Simulation summary

At the r²SCAN+rVV10 level, Ta$_3$Co$_2$B$_3$Te in C2/m shows an energy above competing phases of 119 meV/atom, a cohesive energy of 6.80 eV/atom and a states at Fermi level of 0.36 per eV per atom.
According to r²SCAN+rVV10, AtIBr in P$\bar{1}$ has an energy above competing phases of 60 meV/atom.
According to r²SCAN, Co$_2$RhPt$_2$ in P4$_1$2$_1$2 has an energy above competing phases of 25 meV/atom and a states at Fermi level of 0.71 per eV per atom.
According to r²SCAN, CrVTe$_2$I in Pnma has an energy above competing phases of 51 meV/atom.
According to r²SCAN+rVV10, ordered Cs$_{0.5}$Rb$_{0.5}$K$_2$P in R$\bar{3}$m has an energy above competing phases of 0 meV/atom.
At the r²SCAN level, Tm$_3$Lu$_3$AuBi$_2$ in P$\bar{6}$2m shows an energy above competing phases of 31 meV/atom and a states at Fermi level of 0.83 per eV per atom.
According to r²SCAN, KCuH$_2$ in C2/c has an energy above competing phases of -31 meV/atom.
According to r²SCAN+rVV10, NbIBr3 in C2 has an energy above competing phases of 29 meV/atom.
According to PBE, KCuO in I4/mmm has an energy above competing phases of -60 meV/atom.
According to r²SCAN, LiMoB$_4$ in P6/mmm has an energy above competing phases of 27 meV/atom.
At the r²SCAN level, Pb$_2$HgWO$_6$ in C2 shows an energy above competing phases of 28 meV/atom.
According to PBE, cubic K$_2$Sn$_2$O$_3$ has an energy above competing phases of -58 meV/atom.
At the r²SCAN+U level, WF$_3$ in Pm$\bar{3}$m shows an energy above competing phases of 32 meV/atom.
According to r²SCAN+U, NbV3O6 in R3 has an energy above competing phases of -36 meV/atom.
According to r²SCAN, Na6PdI8 in Fm-3m has an energy above competing phases of 44 meV/atom.
At the r²SCAN level, Cs$_2$AgAuO$_2$ in Imm2 shows an energy above competing phases of -5 meV/atom.